Calculated properties

dielectric-dependent range-separated hybrid r²SCAN run on F on As's site in free-standing monolayer arsenene (buckled honeycomb) (remark: depends on the cell's size; the same atoms are lower as another defect; such values missed their lab check) finished: (+/0) CTL above the VBM = 0.21 eV, (+/0) CTL below the CBM = 2.88 eV, vacuum-referenced (+1/0) charge transition level = -6.09 eV
r²SCAN run on diamond-cubic Ge (Fd-3m), P on Ge's site next to S on Ge's site, at the measured lattice, charge +1, atom: S with 3 Ge at 2.37 Å, part of the defect finished: ground-state Bader charge of S = -0.79 e
DD-r²SCAN run on 4H-silicon carbide (No. 186), complex of a H interstitial defect and a Si vacancy, most favourable atomic arrangement for each defect charge (remark: not checked against measurements) finished: ΔV_rel (q = -2, E_F = E_V) = 4.1 Å³, relaxation volume for q = -2, E_F at the CBM = 3.1 Å³, ∂E^f/∂ε_biax, (001) plane, tensile ε > 0, q = -2, E_F = VBM = -26 meV/%, rate of change of the formation energy with uniaxial-stress tensile strain along [100], q = -2, Fermi energy at the valence band edge, lowest value over orientations = -26 meV/%, upper limit over orientations of the formation energy vs. tensile strain slope, uniaxial stress along [100], charge -2, Fermi energy at the valence band edge = 5 meV/%
r²SCAN run on amorphous In-Ga-Zn oxide (In:Ga:Zn = 5:1:6), O atom (bonded to 2 In and 1 Zn; 3.66 Å from the defect) at interstitial H (charge +1; as a hydroxyl; nearest metals Zn at 2.4 Å, Zn at 2.4 Å, In at 2.6 Å, Ga at 2.7 Å and In at 2.9 Å) (remark: such values missed their lab check; a learned potential made the glass) finished: ¹⁷O C_Q = 4.30 MHz, electric-field-gradient (EFG) asymmetry η = 0.47